{"compound": "hexagonal ZrRuP (10-10)", "system": "slab thickness = 22.2 Å", "method": "MACE-MPA-0 (machine-learned potential)", "γ_surf [J m-2]": 2.0}
{"compound": "ordered Cd0.8Hg0.2Te", "space_group": "No. 44", "method": "PBEsol", "remark": "without LO-TO splitting", "top zone-centre optical mode [cm-1]": 154}